1. ZrTi₄N (C2/c): DFT-r2SCAN imaginary part of the interband dielectric function at 0.5 eV 83, imaginary part of the interband dielectric function at 0.75 eV 55, imaginary part of the interband dielectric function at 1 eV 40, imaginary part of the interband dielectric function at 1.25 eV 33, imaginary part of the interband dielectric function at 1.5 eV 29, imaginary part of the interband dielectric function at 2 eV 24
2. Ti₂VO₂(PO₄)₂ (P2₁/c): DFT-HSE06 calculated Eg^dir 1.80 eV
3. BaGaTeO₆ (P3̄1c): DFT-r2SCAN plasma frequency ωp 0.77 eV, vF,rms 0.70 ×10⁵ m/s, ρλ 65.1 ×10⁻¹⁶ Ω m², lowest Drude plasma frequency 0.75 eV, ħω_p (max) 0.82 eV, figure of merit ρλ along the optimal transport axis 58.5 ×10⁻¹⁶ Ω m²
4. ScRu2Sn2 (Pmmn): DFT-r2SCAN calculated band gap Eg 0.00 eV